Simulation summary

crystal  space group  system  functional  result
monoclinic La₂Zr₂O₇  No. 12  -3% biaxial strain in the (001) plane  hybrid DFT (HSE06)  theoretical direct gap Eg,dir 5.903 eV; strain energy 17.63 meV/atom; avg. in-plane stress (+ = tension) -5.099 GPa
VW3Se5Te3  P3m1  -  r2SCAN+rVV10  total magnetic moment per atom 0.11 μB/atom
orthorhombic Mg₈SeTe₇  No. 25  +4.5% uniaxial strain along [010], other dimensions held  DFT (r2SCAN)  hole effective mass mh* harmonically averaged over directions 0.506 m0; strain energy 12.13 meV/atom; uniaxial stress (tension positive) 2.563 GPa
rhombohedral Fe₄PtAl₂  No. 166  at 2 GPa  DFT (r2SCAN)  theoretical band gap Eg 0.00 eV
Hf3SnO8  Cmmm  -  hybrid DFT (HSE06)  theoretical band gap Eg 3.73 eV
FeAlGe  I4mm  -  DFT (LDA)  density of electronic states g(E) within roughly 0.2 eV on either side of the Fermi level 0.276 states/eV per atom; avg. Fermi velocity vF 4.201 10⁵ m/s; spin polarization near the Fermi level 51.53 %; largest on-site spin moment 1.138 μ_B; energy relative to the P4/nmm phase 78.22 meV/atom
Sr6SnO8  Fm-3m  -  rigid-ion Morse (force field)  longitudinal wave velocity of the polycrystalline aggregate 5.103 km/s; transverse elastic wave velocity in the polycrystal 2.919 km/s; elastic Debye temperature θD 371.5 K
orthorhombic Zr₂Al₃  No. 43  -2% biaxial strain in the (001) plane  PET-MAD-S 1.6 (machine-learned potential)  strain energy 10.71 meV/atom; avg. in-plane stress (+ = tension) -4.788 GPa